Simulation summary

Compound & Symmetry & System & Theory & Remark & Result \\
\hline
rhombohedral MgBeScF$_{7}$ & #146 & - & HSE06 & - & volume 18.3 Å³/atom \\
SmAgB4O8 & P21212 & - & r2SCAN & 4f moments left out & net magnetic moment 0.00 μB/atom \\
hexagonal indium manganite & #185 & - & a learned potential, at 300 K with vibrations, on a structure that the potential relaxed and DFT didn't & - & volume at 300 K with vibrations by a learned potential 11.54 Å³ per atom \\
tetragonal GaCrWO$_{6}$ & #113 & - & r²SCAN+U & the magnetic order is undecided & net magnetic moment 0.33 μB/atom \\
Mn7O8 & Fm-3m & double counting: following, kelvin: 600 & PBEsol+DMFT at 600 K & - & magnetic ions' share of the states at the poorer edge of the gap by DMFT, taken as 0 if there is no gap or a wide band sets it 22 % \\
rhombohedral Fe$_{4}$GeTe$_{2}$ & #166 & - & r²SCAN+rVV10 & - & formation energy -0.05 eV/atom \\
orthorhombic KPd$_{4}$P$_{2}$ & #65 & - & r²SCAN+rVV10 & - & formation energy -0.47 eV/atom \\
tetragonal Rb$_{3}$FeO$_{4}$ & #121 & - & PBE & - & net magnetic moment 0.00 μB/atom \\
orthorhombic AgMnCl$_{3}$ & #63 & - & r2SCAN & - & net magnetic moment 0.00 μB/atom \\
Li2ReBr6 & P-31m & - & r²SCAN+rVV10 & - & density 4.90 g/cm³; energy above competing phases -33 meV/atom; cohesive energy 3.26 eV/atom \\
SrMn2Sb2 & I4/mmm & - & r²SCAN+rVV10 & - & largest atomic moment 4.08 μB; magnetisation 0.00 T; lead of parallel spins over the best other order -304 meV per magnetic atom \\
AuCu3-type LaPd$_{3}$ & - & - & r2SCAN & - & net magnetic moment 0.00 μB/atom \\